First-principles data

compound, symmetry, system, method, remark, "avg. 1NN radial relaxation around the defect (+ outward, − inward) [Å]", largest displacement of a host atom [Å]
Ra2YOsO6, No. 139, "Vac_Ra×, 40-atom cell", r²SCAN, not the ground state, 0.084, 0.111
ZrPtS3Te, P3m1, "neutral Te vacancy, 24-atom cell", r2SCAN+rVV10, -, 0.012, 0.138
Cu8In3Sn, No. 156, "Vac_In× (next to 12 Cu, 1 In and 3 Sn), 36-atom cell", r²SCAN, -, -0.070, 0.438
V3Mo4, No. 148, "Mo_V×, 28-atom cell", r²SCAN, -, 0.015, 0.017
α-EuB3O6, -, "Vac_B× (4-fold site), 40-atom cell", PBEsol, -, 0.265, 0.490
Nb2Cr3Al, No. 166, "Al_Cr×, 24-atom cell", r²SCAN, -, 0.067, 0.099
Zr2Ti2CrN5, R3m, "neutral Ti vacancy (site 1 of 2), 40-atom cell", r²SCAN, -, 0.101, 0.103
BiSb5Se6Te3, No. 1, "Vac_Te× (next to 1 Bi and 5 Sb), 30-atom cell", r2SCAN+D3(BJ), -, -0.130, 0.565
Ti3MnPd4, P4/mmm, "neutral Mn-on-Ti antisite (8-fold site), 32-atom cell", PBEsol, -, 0.012, 0.012
Cd2Zn3STe4, Cm, "neutral S vacancy, 40-atom cell", r²SCAN, -, 0.066, 0.918
Cr2RhN, No. 187, "Vac_Cr×, 36-atom cell", r²SCAN, -, 0.029, 0.139
ZrAg2In, P4mm, "neutral In-on-Zr antisite, 32-atom cell", r²SCAN, -, 0.003, 0.154
HfZrCN, No. 156, "Vac_Zr× (next to 3 C and 3 N), 32-atom cell", r²SCAN, -, 0.101, 0.112
Ir2ZnGa, No. 123, "Ga_Zn×, 32-atom cell", r²SCAN, -, -0.024, 0.029
Tl2MnSnTe4, I-42m, "neutral Sn vacancy, 32-atom cell", r²SCAN, not the ground state, -0.170, 0.304
Co2AlSi, No. 225, "Co_Al×, 32-atom cell", r²SCAN, -, -0.018, 0.018
Zr2N2O, No. 12, "Vac_Zr× (5-fold site), 30-atom cell", r²SCAN, -, 0.340, 1.318
Sr2CoCuP2, No. 187, "P_Cu×, 24-atom cell", r²SCAN, -, 0.163, 0.163
Mn3TeO8, No. 12, "Vac_O× (site 1 of 3), 36-atom cell", r²SCAN, not the ground state, 0.112, 0.142
InGa2P3, P-4m2, "neutral In vacancy, 24-atom cell", r²SCAN, -, -0.139, 0.218
WZnAl2, No. 119, "Zn_Al× (site 2 of 2), 36-atom cell", r²SCAN, -, -0.015, 0.066
Mg7In, No. 12, "In_Mg× (next to 2 In and 10 Mg), 32-atom cell", r²SCAN, -, 0.003, 0.055
cubic BaSi2, -, "Vac_Si×, 24-atom cell", r²SCAN, -, 0.107, 0.514
HgGa2S2Se2, No. 1, "Vac_Ga× (site 1 of 2), 35-atom cell", HSE06, -, -0.169, 1.214
PdAg3, No. 59, "Pd_Ag× (site 2 of 2), 32-atom cell", r²SCAN, -, -0.016, 0.022
YRh2Pt, No. 12, "Vac_Y× (16-fold site), 36-atom cell", r²SCAN, -, -0.045, 0.309
Ca2Pd3AuAs4, No. 115, "Vac_As× (site 2 of 3), 40-atom cell", r²SCAN, -, -0.026, 0.127
Mg4Pd5Bi4, No. 160, "Vac_Bi× (site 4 of 4), 52-atom cell", r²SCAN, -, -0.064, 0.342
MgTiCu4, F-43m, "neutral Ti vacancy, 24-atom cell", r²SCAN, -, 0.009, 0.234
VSiC2, P3m1, "neutral C vacancy (site 1 of 6), 48-atom cell", r²SCAN, -, -0.173, 0.195
TaNbInC, P-6m2, "neutral Ta-on-In antisite (next to 6 In and 6 Ta), 32-atom cell", r²SCAN, -, -0.009, 0.020
hexagonal Cu3P, -, "Vac_Cu× (site 3 of 4), 24-atom cell", r²SCAN, -, -0.074, 0.444